Crystal & Symmetry & System & Theory & Result \\
\hline
Zn3Se2S & Cc & - & DFT (r2SCAN) & density 4.94 g/cm^3; energy relative to the most stable decomposition products 5 meV/atom; E_coh per atom 2.96 eV atom⁻¹ \\
Te2SeO7(010) & Pmn21 & - & r²SCAN+rVV10 & ionization potential 8.39 eV \\
La3Ir4Ge4 & Immm & - & r²SCAN+rVV10 & atomic volume 20.3 Å³ per atom \\
InSb2S4I & C2/m & temperature: 300, carriers: holes, doping: 19 & strained cells' stresses (r²SCAN+rVV10) & input longitudinal modulus for the AMSET calculation 51 GPa \\
Ca5Ni3 & I4/mcm & - & DFT (r2SCAN) & atomic volume 24.6 Å³ per atom \\
CaMg4Sn2(10-17) & R-3m & - & DFT (r2SCAN) & ΔE_ads of undissociated NH3 at the r²SCAN level -0.99 eV \\
Ba5Si2N6 & P212121 & - & hybrid DFT (HSE06) & calculated band gap 2.47 eV \\
La2PSe(10-14) & R-3m & - & RPBE & DFT-RPBE adsorption energy E_ads of N 0.15 eV \\